DFT results

We ran transition-state theory on rev-vdW-DF2//r2SCAN+rVV10 (no better than guessing on published processes) on the initial uptake of tetrakis(dimethylamido)hafnium after the inhibitor hexamethyldisilazane (100 Pa; a layer with a one-molecule gap in each cell wherever it stays) on Ru(0001) (clean) vs. a-HfO<sub>2</sub> (6.7 OH nm⁻²) (precursor pressure of 10 Pa) (remark: this method missed its lab check on sticking probabilities; first steps on ideal surfaces, not a film's selectivity; one patch of a glass that a learned potential made; this approach missed its lab check on selectivity) and found that its log10 of the uptake rate on Ru(0001) over that on HfO2 (150 °C) is 0.0, its log10 of the uptake rate on Ru(0001) over that on HfO2 (250 °C) is 0.0 and its log10 of the uptake rate on Ru(0001) over that on HfO2 (350 °C) is 0.2.